DFT results

rhombohedral Ta₃Sb₂ [#166], in the Sc₃Sb₂ lattice by OFR2 → near-Fermi-level density of states (DOS, window half-width ≈ 0.2 eV) 0.716 states/eV per atom
In3GaAl2N6 [P3m1], +2.4% biaxial strain in the (0001) plane by PBEsol (remark: without LO-TO splitting) → ω_max(Γ) 760 cm^-1
LaInSi2 [P-3m1], -4.5% biaxial strain in the (11-20) plane, other dimensions held by PET-OMAD-S (machine-learned potential) (remark: without LO-TO splitting) → ω_max(Γ) 370 cm^-1
L12 TiPt3 [Pm-3m], on the lattice of HfPt3 by WC → near-Fermi-level density of states (DOS, window half-width ≈ 0.2 eV) 0.456 states/eV per atom, average electron speed at the Fermi level 2.392 10⁵ m/s
tetragonal Li₂AgPSe₄ [#121] by r²SCAN → static ε_r 8.5
tetragonal TiPt₂Ag [#139] by HSE06 → Debye temperature (elastic) 324.9 K
orthorhombic Ni₂AuIn₃ [#65] by r²SCAN → electron-phonon mass enhancement parameter λ 0.298, electronic mean free path ℓ at room temperature 10.82 nm
orthorhombic CsBi₂F₇ [#65] by optB88-vdW → K_0 52 GPa
orthorhombic RbKPdBr₄ [#47] by LDA → mean atomic volume 31.7 A^3/atom
cubic Nb₃Co [#225] by LDA → wavenumber of the lowest-lying optical phonon at the Brillouin zone centre (negative if imaginary) 179.2 cm^-1
InGa2N2As [Imm2], -0.75% biaxial strain in the (001) plane by MACE-MPA-0 (machine-learned potential) (remark: doubtful: it relaxed to a cell whose proportions differ from the given one's by over 8%) → mean atomic volume 16.3 A^3/atom
monoclinic Mg₃Ta₂NbN₆ [#12] by PET-OMat-S (machine-learned potential) → E_f -1.11 eV atom⁻¹